[PET-OMAD-S (machine-learned potential)] PtAg2Au2 [Cm, monoclinic]: lowest Γ-point phonon frequency excluding acoustic modes (imaginary reported as negative) = 87.98 cm⁻¹